Formula  Space group  Functional  Average distance from Ta to its 10 nearest neighbors [Å]
NbSi₃Ta₃  Cmcm  DFT (r2SCAN)  2.780
ZrTa2Ge6  C222  DFT (r2SCAN)  2.818